r²SCAN+rVV10 run on RbBiS2 (rubidium bismuth sulfide) (R-3m, #166) finished: density ρ = 5.25 g/cc, energy relative to competing phases = -54 meV per atom, cohesive energy = 3.32 eV atom⁻¹
hybrid DFT (HSE06) run on LaAuO2 (lanthanum gold oxide) (R-3m, #166) finished: calculated E_g = 3.76 eV
py-sc-fermi, on r²SCAN's energies with HSE06's band edges run on Mg3ZnO4 (magnesium zinc oxide) (Pm-3m, #221), put: acceptor, on: cation, density: 19, kelvin: 700, level: hse06-edges, depth: 0.41 (remark: with a chosen level of 0.41 eV) finished: log10 valence-band hole density (cm⁻³, T = 700 K) = 18.4, E_F − E_VBM (T = 700 K) = 0.39 eV
DFT (r2SCAN) run on Pt5Si3 (platinum silicide) (Pbam, #55) finished: shear modulus of elasticity = 35 GPa, Young's modulus = 99 GPa
DFT (PBEsol) run on ScHfOs2 intermetallic (Fm-3m, #225), (100)-oriented surface finished: surface energy per unit area = 2.98 J/m^2
DFT (r2SCAN) run on ZrOsTe (zirconium osmium telluride) (F-43m, #216), (110)-oriented surface finished: surface energy per unit area = 1.43 J/m^2
the study of adsorption in HSE06+D4 (starting from r²SCAN's structures) run on RuIrSn8 intermetallic (C222, #21), (010)-oriented surface finished: E_ads of CH3 (HSE06+D4) = 0.33 eV
hybrid DFT (HSE06) run on InGaAl2Te6 (indium gallium aluminum telluride) (P1, #1) finished: calculated E_g = 1.25 eV
r²SCAN+rVV10 run on SrCrO4 (strontium chromate) (Ia-3d, #230) finished: shear modulus of elasticity = 25 GPa, Young's modulus = 64 GPa
B3LYP run on Sn12Ge11TeO48 (P-1, #2) finished: magnetic moment = 0.00 μ_B/atom
DFT (r2SCAN) run on (010) W2GaGeSi2 surface (Aem2, #39) finished: workfunction = 4.25 eV
DFT (r2SCAN) run on AgCu3Al4O8 (silver copper aluminum oxide) (R-3m, #166) finished: high-frequency dielectric constant ε_∞ (r2SCAN) = 5.25